First-principles data

When the reaction Ti(N(CH3)2)2Cl2* + Si* → Ti(N(CH3)2)2Cl* + SiCl* on Si-terminated C54-TiSi2(111) is calculated with rev-vdW-DF2 (remark: the barrier may be too low, as DFT didn't follow the whole path), the Ti–Cl distance in the transition state, breaking bond is 2.40 Å, the d(Cl–Si) at the transition state for the incipient bond is 2.61 Å, the magnitude of the imaginary frequency at the transition state in the rigid-slab approximation is 88 cm⁻¹, the q_Bader(ads) at the TS is -1.12 e and the ΔE_ZPE‡ for the forward reaction is -0.04 eV.